{"formula": "orthorhombic BaCaZr₂O₆", "sg": "Amm2", "xc": "r²SCAN", "remark": "doubtful: it includes the strain energy of another functional's geometry", "energy relative to the P4/mmm (form 1) phase [meV atom⁻¹]": -22.77}